Simulation summary

Q: What does HSE give for rhombohedral beryllium mercury zinc sulfide (BeHgZn₃S₅) in R3m?
A: The theoretical band gap is 2.03 eV.